Calculated properties

Within LDA, InVO4 [No. 88] is found to have a lowest zone-centre optic mode frequency (negative when imaginary) of 134.5 cm⁻¹.
Within SevenNet-0 (machine-learned potential), CdZn3S3Se [No. 160] (remark: without LO-TO splitting) is found to have an ω_max(Γ) of 295 cm⁻¹.
Within HSE06, Pt6MgAl [No. 225] is found to have an atomic volume of 14.8 Å3/atom.
Within LDA, HgZnSTe [No. 24] is found to have a lowest zone-centre optic mode frequency (negative when imaginary) of 36.89 cm⁻¹.
Rb4HCl2Br [No. 10] (-1% uniaxial deformation along [100]) was studied in r²SCAN, where its lowest zone-centre optic mode frequency (negative when imaginary) equals 36.20 cm⁻¹.
SrLaAsS [No. 160] (applied [11-20]–[0001] shear of +1.8%) was studied in PBEsol (remark: doubtful), where its ε_∞ (isotropic average) equals 9.715 and its isotropically averaged refractive index n(λ → ∞) equals 3.117.
ScAgAl [P-6m2] was studied in AM05, where its heat of formation equals -0.39 eV per atom.
Sr2YAgSe4 [No. 10] was studied in MS0, where its atomic volume equals 27.6 Å3/atom.